First-principles data

Calculations on originally adsorbate-free Si(100) with buckled dimer rows in p(2×2) order, with 3.4 HF nm⁻² added by adsorption (cell area 1.18 nm²) with HSE06//r2SCAN+rVV10 (remark: r2SCAN+rVV10 missed its lab check on level shifts) yield a shift of the vacuum level from the unmodified surface, relative to the potential deep in the slab of 0.44 eV. With HSE06//r2SCAN+rVV10, we obtain for an a-HfO2 surface after ligand exchange of 3.3 OH/nm² by Br, starting from 6.7 OH/nm² (cell area 1.20 nm²) (remark: a rebuilt layer, which a real surface needn't reach; one patch of a glass that a learned potential made) a shift of the vacuum level from the unmodified surface, relative to the potential deep in the slab of 1.56 eV. Calculations on a rearranged form of bare β-Si3N4(0001), after replacing 2 N by 3 O at 0.7 places per nm² (cell area 1.50 nm²) with r2SCAN+rVV10 yield a shift of the vacuum level from the unmodified surface, relative to the potential deep in the slab of 0.06 eV. With RPBE//r2SCAN+rVV10, we obtain for the surface formed by adsorbing HCl on bare AlN(10-10) at an areal density of 3.2 nm⁻² (cell area 0.93 nm²) a shift of the vacuum level from the unmodified surface, relative to the potential deep in the slab of 1.38 eV. With rev-vdW-DF2//r2SCAN+rVV10, we obtain for the 2×1-reconstructed Si0.5Ge0.5(100) surface, one H per dimer atom, after 3.3 H per square nanometre are replaced by I (cell area 1.23 nm²) (remark: one random arrangement of the alloy; r2SCAN+rVV10 missed its lab check on level shifts) a shift of the vacuum level from the unmodified surface, relative to the potential deep in the slab of 0.73 eV.